First-principles data

crystal & symmetry & system & functional & remark & result \\
\hline
ZrRhGe & Pnma & - & r²SCAN & - & formation energy -1.0 eV per atom \\
WTa2ZrC4(100) surface & I-4m2, No. 119 & 11.2 Å film & r2SCAN+SOC & doubtful: it includes the strain energy of another functional's geometry & surface energy 1.4 J/m² \\